Calculated properties

Calculations on a Ga atom (neighbours O at 1.90, 1.93, 2.04, 2.05, 2.10 and 2.12 Å; nearest metal Ga at 2.87 Å; 2.66 Å from the defect) at interstitial H (charge +1; as a hydroxyl; nearest metals Ga at 2.3 Å, Ga at 2.6 Å, Ga at 2.7 Å, Ga at 2.7 Å and Ga at 2.9 Å) in Ga<sub>2</sub>O<sub>3</sub> with an amorphous structure with HSE06 ΔSCF on r2SCAN geometries (remark: not checked against measurements; a learned potential made the glass; without the cell's charged background, about 0.2 eV higher per unit of positive charge) yield a Ga 2p core-level shift (CLS) from the mean Ga binding energy in the pristine film of 0.34 eV. With HSE06 ΔSCF on r2SCAN geometries, we obtain for a Ga atom (neighbours O at 1.82, 1.87, 1.93 and 2.33 Å; H at 1.55 Å; nearest metal Ga at 3.01 Å; 1.55 Å from the defect) at interstitial H (charge -1; as H on metal; nearest metals Ga at 1.5 Å, Ga at 1.7 Å, Ga at 2.9 Å, In at 3.0 Å and In at 3.3 Å) in amorphous indium gallium oxide with an atomic In:Ga ratio of 1:1 (remark: not checked against measurements; a learned potential made the glass; usually not the lowest form at this charge; without the cell's charged background, about 0.2 eV higher per unit of positive charge) a Ga 2p core-level shift (CLS) from the mean Ga binding energy in the pristine film of -0.69 eV. With HSE06 ΔSCF on r2SCAN geometries, we obtain for the cadmium-sulfur pair (Cd<sub>Ga</sub>–S<sub>N</sub>) in hexagonal GaN (charge 0, atom: Ga with 3 N at 1.91 to 1.92 Å and 1 S at 2.22 Å, 2.2 Å from the defect) (remark: such values missed their lab check, which had only other elements) a Ga 2p core-level shift (CLS) referenced to the ideal bulk crystal of 0.35 eV. With LAK ΔSCF on r2SCAN geometries, we obtain for a Ga atom (neighbours O at 1.79, 1.88, 1.89 and 2.00 Å; nearest metal Ga at 3.01 Å) in amorphous indium gallium oxide with an atomic In:Ga ratio of 1:5 (defect-free, quenched sample 4) (remark: not checked against measurements; a learned potential made the glass) a Ga 2p core-level shift (CLS) from the mean Ga binding energy in the pristine film of 0.03 eV. With HSE06 ΔSCF on r2SCAN geometries, we obtain for a Ga atom (with a share of the trapped electrons; neighbours O at 1.86, 1.90, 1.99 and 2.11 Å; nearest metal In at 2.65 Å; 3.57 Å from the defect) at interstitial H (charge -1; as a hydroxyl; nearest metals Zn at 2.6 Å, Zn at 2.6 Å, Zn at 2.6 Å, Ga at 2.7 Å and Zn at 2.7 Å) in In-Ga-Zn oxide (amorphous, 1:3:6 metal atomic ratio) (remark: not checked against measurements; a learned potential made the glass; metals trap two of the electrons, and in HSE06 such forms are almost never as stable as charge +1; includes a lasting rearrangement of the glass; without the cell's charged background, about 0.2 eV higher per unit of positive charge) a Ga 2p core-level shift (CLS) from the mean Ga binding energy in the pristine film of -0.57 eV. With r2SCAN ΔSCF, we obtain for a Ga atom (neighbours O at 1.82, 1.89, 2.00 and 2.20 Å; H at 1.64 Å; nearest metal In at 3.00 Å; 1.64 Å from the defect) at an O vacancy with one H 2.0 Å away (charge -1; as H on metal; the missing O was bonded to 3 In; the metals nearest to the vacant site are In at 1.7 Å, In at 1.7 Å, In at 2.2 Å, Ga at 3.6 Å and Ga at 3.6 Å) in amorphous In-Ga-Zn oxide (In:Ga:Zn = 3:1:2) (remark: not checked against measurements; a learned potential made the glass; metals trap two of the electrons, and in HSE06 such forms are almost never as stable as charge +1; without the cell's charged background, about 0.2 eV higher per unit of positive charge) a Ga 2p core-level shift (CLS) from the mean Ga binding energy in the pristine film of -0.30 eV. Calculations on a Ga atom (bonded to 4 O at 1.81 to 2.05 Å and 1 Cl at 2.39 Å; bonded to the added Cl; 2.4 Å into the amorphous InGaZnO4 from the interface) at an O vacancy with added Cl (charge +1; 3.3 Å into the amorphous InGaZnO4 from the interface) in a stack of a-SiO<sub>2</sub>-coated a-InGaZnO<sub>4</sub> with PBEsol ΔSCF on HSE06 geometries (remark: atoms' shifts narrowly missed their lab check; one small model of the interface; includes a wider rearrangement of the stack) yield a ΔE<sub>B</sub>(Ga 2p) referenced to the average line position inside the a-InGaZnO<sub>4</sub> layer without the defect of 0.68 eV, a gallium 2p chemical shift excluding final-state screening, referred to the average photoemission line inside the amorphous InGaZnO<sub>4</sub> film without the defect of 0.70 eV and a final-state contribution to the Ga 2p core-level shift relative to the mean line inside defect-free amorphous InGaZnO<sub>4</sub> of -0.02 eV. Calculations on a Ga atom (bonded to 3 N at 1.87 to 1.89 Å; 2.3 Å from the defect's centre; 1.1 Å into the GaN from the interface at the Ga face (0001) of GaN) at an O vacancy (charge +2; 0.7 Å into the amorphous SiO2 from the interface at the Ga face (0001) of GaN) in a stack of SiO<sub>2</sub> on the polar planes of GaN with PBEsol ΔSCF on HSE06 geometries (remark: atoms' shifts narrowly missed their lab check; one small model of the interface) yield a Ga 2p binding energy shift with respect to the same atom without the defect of 1.26 eV, a Ga 2p initial-state shift referenced to the same atom without the defect of 1.51 eV and a final-state term of ΔE<sub>B</sub>(Ga 2p) relative to the same atom in the defect-free model of -0.25 eV. Calculations on a Ga atom (with a share of the trapped electrons; neighbours O at 1.89, 1.90 and 2.00 Å; nearest metal Ga at 2.65 Å; 1.51 Å from the defect) at an O vacancy (charge 0; the missing O was bonded to 2 Ga and 2 Zn; nearest metals Ga at 1.5 Å, Ga at 1.6 Å, Zn at 2.5 Å, Zn at 2.8 Å and Zn at 3.3 Å) in In-Ga-Zn oxide (amorphous, 1:1:4 metal atomic ratio) with LAK ΔSCF on r2SCAN geometries (remark: not checked against measurements; a learned potential made the glass; includes a lasting rearrangement of the glass) yield a Ga 2p core-level shift (CLS) from the mean Ga binding energy in the pristine film of -0.50 eV. Calculations on a Ga atom (with a share of the trapped electrons; neighbours O at 1.88, 1.95 and 1.97 Å; nearest metal Ga at 2.41 Å; 2.88 Å from the defect) at interstitial H (charge -1; as a hydroxyl; nearest metals Ga at 2.5 Å, Zn at 2.5 Å, Ga at 2.6 Å, Ga at 2.7 Å and Ga at 2.9 Å) in amorphous gallium zinc oxide with an atomic Ga:Zn ratio of 5:1 with LAK ΔSCF on r2SCAN geometries (remark: not checked against measurements; a learned potential made the glass; metals trap two of the electrons; without the cell's charged background, about 0.2 eV higher per unit of positive charge) yield a Ga 2p core-level shift (CLS) from the mean Ga binding energy in the pristine film of -0.44 eV. Calculations on a Ga atom (neighbours O at 1.84, 1.85, 1.85 and 1.86 Å; nearest metal Ga at 2.98 Å) in amorphous In-Ga-Zn oxide (In:Ga:Zn = 3:2:1) (defect-free, quenched sample 4) with LAK ΔSCF on r2SCAN geometries (remark: not checked against measurements; a learned potential made the glass) yield a Ga 2p core-level shift (CLS) from the mean Ga binding energy in the pristine film of -0.21 eV. With HSE06 ΔSCF on r2SCAN geometries, we obtain for a Ga atom (neighbours O at 1.82, 1.84, 1.88 and 1.88 Å; nearest metal Ga at 3.08 Å) in a-InGaZnO<sub>4</sub> model prepared by cooling at 3 K/ps (defect-free, quenched sample 6) (remark: not checked against measurements; a learned potential made the glass) a Ga 2p core-level shift (CLS) from the mean Ga binding energy in the pristine film of 0.14 eV. Calculations on a Ga atom (with a share of the trapped electrons; neighbours O at 1.87, 1.88 and 1.88 Å; nearest metal Ga at 2.40 Å; 2.48 Å from the defect) at an O vacancy holding one H (charge -1; as H on metal; the missing O was bonded to 1 In and 2 Ga; nearest metals Ga at 1.7 Å, Ga at 2.1 Å, Ga at 2.5 Å, In at 3.2 Å and In at 3.4 Å) in amorphous In-Ga-Zn oxide (In:Ga:Zn = 1:2:1) with r2SCAN ΔSCF (remark: not checked against measurements; a learned potential made the glass; metals trap two of the electrons, and in HSE06 such forms are almost never as stable as charge +1; includes a lasting rearrangement of the glass; without the cell's charged background, about 0.2 eV higher per unit of positive charge) yield a Ga 2p core-level shift (CLS) from the mean Ga binding energy in the pristine film of -0.87 eV. Calculations on a Ga atom (with a share of the trapped electrons; neighbours O at 1.93, 1.94, 2.02 and 2.04 Å; nearest metal In at 2.80 Å; 3.29 Å from the defect) at interstitial H (charge -1; as a hydroxyl; nearest metals Ga at 2.5 Å, In at 2.7 Å, In at 2.8 Å, In at 3.0 Å and In at 3.1 Å) in amorphous indium gallium oxide with an atomic In:Ga ratio of 2:1 with r2SCAN ΔSCF (remark: not checked against measurements; a learned potential made the glass; it may ionize in a larger cell; metals trap two of the electrons, and in HSE06 such forms are almost never as stable as charge +1; includes a lasting rearrangement of the glass; without the cell's charged background, about 0.2 eV higher per unit of positive charge) yield a Ga 2p core-level shift (CLS) from the mean Ga binding energy in the pristine film of -0.57 eV. With HSE06 ΔSCF on r2SCAN geometries, we obtain for a Ga atom (neighbours O at 1.89, 1.90, 1.92, 2.10 and 2.19 Å; H at 1.88 Å; nearest metal Ga at 3.03 Å; 1.88 Å from the defect) at an O vacancy holding one H (charge -1; as H on metal; the missing O was bonded to 3 In and 1 Ga; nearest metals In at 1.9 Å, In at 2.0 Å, Ga at 2.1 Å, In at 2.7 Å and Ga at 3.7 Å) in amorphous indium gallium oxide with an atomic In:Ga ratio of 3:1 (remark: not checked against measurements; a learned potential made the glass; it may ionize in a larger cell; metals trap two of the electrons, and in HSE06 such forms are almost never as stable as charge +1; without the cell's charged background, about 0.2 eV higher per unit of positive charge) a Ga 2p core-level shift (CLS) from the mean Ga binding energy in the pristine film of -0.03 eV. Calculations on a Ga atom (bonded to 5 O at 1.88 to 2.05 Å; 3.1 Å from the defect's centre; 3.5 Å into the amorphous In3GaZn2O8 from the interface) at an O vacancy with added 2 H (charge +4; 2.1 Å into the amorphous In3GaZn2O8 from the interface) in a stack of amorphous HfO2 on amorphous In3GaZn2O8 with r2SCAN ΔSCF on HSE06 geometries (remark: atoms' shifts narrowly missed their lab check; one small model of the interface; includes a wider rearrangement of the stack; the passivant doesn't stay bonded at the defect) yield a ΔE<sub>B</sub>(Ga 2p) referenced to the average line position inside the a-In<sub>3</sub>GaZn<sub>2</sub>O<sub>8</sub> layer without the defect of 0.89 eV. With r2SCAN ΔSCF, we obtain for the metal atom (of those within 4 Å) whose 1s level changes most at interstitial H (charge +1) in amorphous gallium zinc oxide with an atomic Ga:Zn ratio of 1:5 (remark: not checked against measurements; a learned potential made the glass; without the cell's charged background, about 0.2 eV higher per unit of positive charge; some sites include a lasting rearrangement of the glass) a Ga 2p core-level shift (CLS) averaged over 6 Ga sites and referenced to the mean Ga binding energy in the defect-free film of 0.32 eV, a minimum Ga 2p core-level shift (CLS) across 6 Ga sites, referenced to the mean Ga binding energy in the defect-free film of -0.18 eV, an E<sub>b</sub>(Ga 2p, highest of 6 Ga sites) − E<sub>b</sub>(Ga 2p, defect-free film mean) of 0.66 eV, a Zn 2p core-level shift (CLS) averaged over 22 Zn sites and referenced to the mean Zn binding energy in the defect-free film of 0.19 eV, a minimum Zn 2p core-level shift (CLS) across 22 Zn sites, referenced to the mean Zn binding energy in the defect-free film of -0.48 eV and an E<sub>b</sub>(Zn 2p, highest of 22 Zn sites) − E<sub>b</sub>(Zn 2p, defect-free film mean) of 0.86 eV. With r2SCAN ΔSCF, we obtain for a Ga atom (neighbours O at 1.84, 1.87, 1.88 and 1.90 Å; nearest metal Ga at 2.96 Å) in In-Ga-Zn oxide (amorphous, 2:3:1 metal atomic ratio) (defect-free, quenched sample 4) (remark: not checked against measurements; a learned potential made the glass) a Ga 2p core-level shift (CLS) from the mean Ga binding energy in the pristine film of 0.38 eV. Calculations on a Ga atom (with a share of the trapped electrons; neighbours O at 1.85, 1.87 and 1.96 Å; nearest metal Ga at 2.42 Å; 1.59 Å from the defect) at an O vacancy holding one H (charge -1; as H on metal; the missing O was bonded to 3 Ga; nearest metals Ga at 1.6 Å, Ga at 1.7 Å, Ga at 2.1 Å, Ga at 3.4 Å and Ga at 3.5 Å) in amorphous In-Ga-Zn oxide (In:Ga:Zn = 1:4:1) with LAK ΔSCF on r2SCAN geometries (remark: not checked against measurements; a learned potential made the glass; metals trap two of the electrons, and in HSE06 such forms are almost never as stable as charge +1; without the cell's charged background, about 0.2 eV higher per unit of positive charge) yield a Ga 2p core-level shift (CLS) from the mean Ga binding energy in the pristine film of -0.79 eV. With LAK ΔSCF on r2SCAN geometries, we obtain for a Ga atom (with a share of the trapped electrons; neighbours O at 1.88, 1.96 and 2.00 Å; nearest metal In at 2.77 Å; 1.57 Å from the defect) at an O vacancy holding one H (charge -1; as H on metal; the missing O was bonded to 3 Ga; nearest metals Ga at 1.6 Å, In at 2.2 Å, Ga at 2.3 Å, Ga at 2.9 Å and Ga at 3.4 Å) in amorphous indium gallium oxide with an atomic In:Ga ratio of 1:2 (remark: not checked against measurements; a learned potential made the glass; metals trap two of the electrons, and in HSE06 such forms are almost never as stable as charge +1; without the cell's charged background, about 0.2 eV higher per unit of positive charge) a Ga 2p core-level shift (CLS) from the mean Ga binding energy in the pristine film of -0.69 eV. With r2SCAN ΔSCF, we obtain for Ir on Ga's site in zinc-blende GaAs [F-43m] (charge +2, atom: Ga with 4 As at 2.44 to 2.52 Å, 4.0 Å from the defect) (remark: such values missed their lab check, which had only other elements; one k-point can split like atoms by about 0.3 eV) a Ga 2p core-level shift (CLS) referenced to the ideal bulk crystal of 0.36 eV, an initial-state term of ΔE<sub>B</sub>(Ga 2p) (defective minus perfect crystal) of 0.42 eV and a final-state contribution to the Ga 2p core-level shift relative to the perfect crystal of -0.06 eV. Calculations on a Ga atom (with a share of the trapped electrons; neighbours O at 1.99, 2.05, 2.06 and 2.18 Å; nearest metal Ga at 2.64 Å; 1.58 Å from the defect) at an O vacancy with one H 2.1 Å away (charge -1; as H on metal; the missing O was bonded to 2 Ga and 1 Zn; the metals nearest to the vacant site are Ga at 1.6 Å, Zn at 1.9 Å, Ga at 1.9 Å, Ga at 2.7 Å and Zn at 3.4 Å) in In-Ga-Zn oxide (amorphous, 2:1:1 metal atomic ratio) with HSE06 ΔSCF on r2SCAN geometries (remark: not checked against measurements; a learned potential made the glass; it may ionize in a larger cell; metals trap two of the electrons, and in HSE06 such forms are almost never as stable as charge +1; without the cell's charged background, about 0.2 eV higher per unit of positive charge) yield a Ga 2p core-level shift (CLS) from the mean Ga binding energy in the pristine film of -0.27 eV. Calculations on a Ga atom (with a share of the trapped electrons; neighbours O at 1.89, 1.89 and 1.94 Å; nearest metal Ga at 2.43 Å; 1.22 Å from the defect) at an O vacancy holding one H (charge -1; as H on metal; the missing O was bonded to 3 Ga; nearest metals Ga at 1.2 Å, Ga at 1.8 Å, Ga at 2.8 Å, Ga at 2.9 Å and Zn at 3.5 Å) in amorphous gallium zinc oxide with an atomic Ga:Zn ratio of 2:1 with HSE06 ΔSCF on r2SCAN geometries (remark: not checked against measurements; a learned potential made the glass; metals trap two of the electrons; without the cell's charged background, about 0.2 eV higher per unit of positive charge) yield a Ga 2p core-level shift (CLS) from the mean Ga binding energy in the pristine film of -0.50 eV. Calculations on a Ga atom (with a share of the trapped electrons; neighbours O at 1.87, 1.90 and 1.94 Å; nearest metal Ga at 2.66 Å; 1.6 Å from the defect) at an O vacancy (charge 0; the missing O was bonded to 2 Ga and 1 Zn; nearest metals Ga at 1.5 Å, Ga at 1.6 Å, Zn at 1.9 Å, Ga at 3.5 Å and Zn at 3.5 Å) in In-Ga-Zn oxide (amorphous, 1:3:2 metal atomic ratio) with r2SCAN ΔSCF (remark: not checked against measurements; a learned potential made the glass) yield a Ga 2p core-level shift (CLS) from the mean Ga binding energy in the pristine film of 0.20 eV.